When Cd<sub>4</sub>ZnSe<sub>2</sub>Te<sub>3</sub> (No. 44) is calculated with PET-OMat-S (machine-learned potential) (remark: without LO-TO splitting), the highest Γ-point phonon frequency is 179 1/cm. When MgPtSn (F-43m) is calculated with MS-PBEl, the E<sub>form</sub> is -0.73 eV per atom. We ran r2SCAN+D3(BJ) on Al<sub>2</sub>Se<sub>5</sub> (No. 12) ([010] axis strained by -3%, remaining dimensions unchanged) and found that its energy relative to the unstrained structure is 7.395 meV atom⁻¹ and its uniaxial stress (+ tensile, − compressive) is -3.275 GPa. When Mn<sub>2</sub>Co<sub>3</sub>Al (No. 65) is calculated with HSEsol, the density of states within about 0.2 eV of the Fermi energy is 0.417 states/eV per atom, the near-E<sub>F</sub> spin polarization is -34.46 % and the largest atomic spin magnetic moment is 3.717 μ_B. When Ga2Al2Te5Se (Cm) is calculated with rVV10, the effective mass of electrons is 0.09 m0. When Na2HgBr4 (Cmmm) is calculated with PET-OMAD-S+D3(BJ) (machine-learned potential), the average volume per atom is 27.0 Å³/atom. We ran DFT (r2SCAN) on As<sub>2</sub>SiO<sub>5</sub> (No. 36) and found that its E<sub>form</sub> is -1.85 eV per atom. When Ga5N4P (Imm2) is calculated with DFT (PBEsol), the shear modulus (VRH average) is 87.37 GPa, the VRH-averaged elastic modulus E is 220.4 GPa, the Poisson's ratio (Voigt–Reuss–Hill average) is 0.262, the empirical Vickers hardness estimate is 13.19 GPa, the polycrystalline P-wave velocity is 6.925 km s⁻¹ and the polycrystalline shear wave velocity is 3.935 km s⁻¹. We ran DFT (r2SCAN) on NiGe (P4/nmm) and found that its a is 3.302 Å, its lattice constant c is 4.761 Å, its ρ is 8.401 g/cm^3 and its avg. NN distance r<sub>NN</sub> is 2.338 Å. When Y<sub>2</sub>Si<sub>3</sub> (No. 44) is calculated with r2SCAN-L, the average volume per atom is 21.3 Å³/atom. We ran DFT (r2SCAN) on NiPd<sub>5</sub>Ag<sub>2</sub> (No. 10) and found that its ρ is 11.10 g/cm^3, its avg. NN distance r<sub>NN</sub> is 2.691 Å, its a is 4.794 Å, its lattice parameter b is 2.795 Å, its lattice constant c is 9.169 Å and its conventional-cell β is 100.9 °. When TiNiGe (No. 62) ((001)-plane biaxial strain: +0.75%) is calculated with r2SCAN+rVV10, the average volume per atom is 13.7 Å³/atom. When SrAg<sub>4</sub>P<sub>2</sub> (No. 166) is calculated with DFT (LDA), the E<sub>form</sub> is -0.33 eV per atom. When I4Br3F (Imm2) is calculated with HSE06+D3(BJ), the calculated VBM–CBM gap is 2.24 eV. When TiCu2 (Fd-3m) is calculated with DFT (LDA), the net magnetization is 0.49 μB per atom. We ran DFT (LDA) on CsCO3 (R-3c) (remark: doubtful: it includes the strain energy of another functional's geometry) and found that its E<sub>form</sub> is -1.55 eV per atom. We ran DFT (PBEsol) on TaVPd<sub>10</sub> (No. 12) and found that its density of states within about 0.4 eV of the Fermi energy is 0.785 states/eV per atom, its near-E<sub>F</sub> spin polarization is 17.95 %, its shear modulus (VRH average) is 85.00 GPa, its VRH-averaged elastic modulus E is 225.0 GPa, its largest atomic spin magnetic moment is 0.959 μ_B and its Poisson's ratio (Voigt–Reuss–Hill average) is 0.324. When rock-salt indium phosphide (No. 225) ((110) plane strained biaxially by +1%, remaining dimensions unchanged) is calculated with CHGNet 0.3.0 (machine-learned potential), the energy relative to the unstrained structure is 3.478 meV atom⁻¹ and the average in-plane stress (σ<sub>xx</sub> + σ<sub>yy</sub>)/2 (tensile > 0) is 2.372 GPa. We ran hybrid DFT (HSE06) on zirconium monotelluride (ZrTe) (No. 187) ((10-10)-plane biaxial strain: +2.4%) and found that its min. optical phonon freq. at Γ (imag. as negative) is 187.8 1/cm. We ran hybrid DFT (HSE06) on MgGeSe<sub>2</sub> (No. 164) and found that its calculated VBM–CBM gap is 1.37 eV. When MgCdS<sub>2</sub> (No. 160) (at 3 GPa) is calculated with DFT (r2SCAN), the a is 4.019 Å, the lattice constant c is 19.67 Å, the ρ is 3.636 g/cm^3, the avg. NN distance r<sub>NN</sub> is 2.434 Å, the shortest S–X distance (X in the first shell) is 2.404 Å and the largest S–ligand distance in the first coordination shell is 2.510 Å. We ran r2SCAN+SOC on Heusler TiCo<sub>2</sub>Al (No. 225) ((001)-plane biaxial strain: +3.6%) and found that its net magnetization is 0.25 μB per atom. When unstrained TiCo2Al (L2_1 Heusler, Fm-3m) is measured, the saturation moment per atom is 0.185 μB. We ran optB88-vdW on NaTlCdS2 (C2/m) and found that its average volume per atom is 26.0 Å³/atom. When Pd<sub>8</sub>TeS (No. 81) is calculated with WC, the calculated VBM–CBM gap is 0.00 eV.